monoclinic InMoO3 in C2/m, monoclinic by r2SCAN+rVV10 -> formation energy -1.8 eV/atom
monoclinic Li3NbO3 in Pm, monoclinic by r2SCAN -> formation energy -2.3 eV/atom
monoclinic SnV2O5 in C2/c, monoclinic by r2SCAN+U+rVV10 -> formation energy -2.3 eV/atom
orthorhombic FeO(OH) in Pmc21, orthorhombic by r2SCAN+U+rVV10 -> formation energy -1.4 eV/atom; vs experiment: FeO(OH) (goethite, Pnma): formation enthalpy = -558.1 kJ/mol (298 K)
TiNb2O6 in P42/mnm by r2SCAN+U+rVV10 -> formation energy -3.0 eV/atom
monoclinic Bi2CoSnO6 in P21/c, monoclinic by HSE06+D3 -> formation energy -1.4 eV/atom
Ra6Bi2O11 in P1 by r2SCAN -> formation energy -2.2 eV/atom
trigonal YSc2N3 in P-3m1, trigonal by HSE06 -> formation energy -1.9 eV/atom
orthorhombic Sr3Al5P in Imm2, orthorhombic by r2SCAN -> formation energy -0.4 eV/atom
zinc-blende GeC by r2SCAN -> formation energy 0.4 eV/atom
orthorhombic Y2Mn2O5 in Pnnm, orthorhombic by r2SCAN+U -> formation energy -3.0 eV/atom
orthorhombic WSiO3 in Pmma, orthorhombic by r2SCAN+U -> formation energy -2.0 eV/atom
garnet-type Ca3Ge3V2O12 by r2SCAN -> formation energy -2.6 eV/atom
orthorhombic BiFe2SbO6 in Cmc21, orthorhombic by r2SCAN+U -> formation energy -1.5 eV/atom
triclinic Na3V5O12 in P-1, triclinic by r2SCAN+U -> formation energy -2.5 eV/atom
AlPO4 in C2 by r2SCAN+rVV10 -> formation energy -2.9 eV/atom; vs experiment: AlPO4 (hexagonal, P3121): formation enthalpy = -1733 kJ/mol, or -2.9936 eV/atom (298 K)